Calculations on Ba2Pd3ZnSb4 (space group P-4m2) with r²SCAN+rVV10 yield a n(Sb 5s) per atom summed over filled states of 1.7, a DOS-weighted average of E − EF over occupied Sb 5s states of -9.51 eV, a n(Sb 5p) per atom summed over filled states of 3.9 and a DOS-weighted average of E − EF over occupied Sb 5p states of -3.08 eV.

With r²SCAN+rVV10, we obtain for PoI2Br6 (space group C2/c, monoclinic) a n(Po 6p) per atom summed over filled states of 2.7, a n(I 5p) per atom summed over filled states of 4.8, a band center ε_5p − E_VBM of occupied I states of -1.61 eV, a n(Br 4p) per atom summed over filled states of 5.2 and a band center ε_4p − E_VBM of occupied Br states of -2.43 eV.

Calculations on NdNiGe2 (space group Cmcm, orthorhombic) with r2SCAN yield a n(Ge 4p) per atom summed over filled states of 2.9 and a DOS-weighted average of E − EF over occupied Ge 4p states of -3.31 eV.

With r2SCAN, we obtain for Hf2GaN (space group R-3m, rhombohedral) a n(Hf 5d) per atom summed over filled states of 2.8, a DOS-weighted average of E − EF over occupied Hf 5d states of -3.45 eV, a n(Ga 4s) per atom summed over filled states of 1.1, a DOS-weighted average of E − EF over occupied Ga 4s states of -6.85 eV, a n(Ga 4p) per atom summed over filled states of 2.2 and a DOS-weighted average of E − EF over occupied Ga 4p states of -3.16 eV.

Calculations on Ca6Ag5Ga (space group Cmmm) with r2SCAN yield a n(Ag 4d) per atom summed over filled states of 9.9, a DOS-weighted average of E − EF over occupied Ag 4d states of -4.97 eV, a n(Ga 4s) per atom summed over filled states of 1.7, a DOS-weighted average of E − EF over occupied Ga 4s states of -5.78 eV, a n(Ga 4p) per atom summed over filled states of 3.4 and a DOS-weighted average of E − EF over occupied Ga 4p states of -1.20 eV.

Calculations on Mg2Ni3Al (space group R-3m) with r2SCAN yield a n(Ni 3d) per atom summed over filled states of 9.0, a DOS-weighted average of E − EF over occupied Ni 3d states of -1.76 eV, a n(Al 3p) per atom summed over filled states of 2.8 and a DOS-weighted average of E − EF over occupied Al 3p states of -3.65 eV.

With r2SCAN, we obtain for NiCu4Au3 (space group I4/mmm, tetragonal) a n(Ni 3d) per atom summed over filled states of 9.0, a DOS-weighted average of E − EF over occupied Ni 3d states of -1.12 eV, a n(Cu 3d) per atom summed over filled states of 9.8, a DOS-weighted average of E − EF over occupied Cu 3d states of -2.54 eV, a n(Au 5d) per atom summed over filled states of 9.7 and a DOS-weighted average of E − EF over occupied Au 5d states of -5.00 eV.

Calculations on MgHfSe3 (space group Cmc21) with r²SCAN+rVV10 yield a n(Hf 5d) per atom summed over filled states of 2.7, a n(Se 4p) per atom summed over filled states of 4.8 and a band center ε_4p − E_VBM of occupied Se states of -2.14 eV.

With r²SCAN+U+rVV10, we obtain for SrFe2Cl8 (space group C2/c) a n(Fe 3d) per atom summed over filled states of 5.8, a band center ε_3d − E_VBM of occupied Fe states of -5.16 eV, a n(Cl 3p) per atom summed over filled states of 5.6 and a band center ε_3p − E_VBM of occupied Cl states of -1.46 eV.

Calculations on Fe6GaSi (space group P4/mmm) with r2SCAN yield a n(Si 3p) per atom summed over filled states of 3.3 and a DOS-weighted average of E − EF over occupied Si 3p states of -4.66 eV.

Calculations on La3Mg2Ge4 (space group C2/m) with r2SCAN yield a n(Ge 4p) per atom summed over filled states of 3.2 and a DOS-weighted average of E − EF over occupied Ge 4p states of -2.37 eV.

With r2SCAN, we obtain for Ba2MgH6 (space group P-3m1, trigonal) a n(Ba 5p) per atom summed over filled states of 6.0, a band center ε_5p − E_VBM of occupied Ba states of -11.89 eV, a n(H 1s) per atom summed over filled states of 1.6 and a band center ε_1s − E_VBM of occupied H states of -1.64 eV.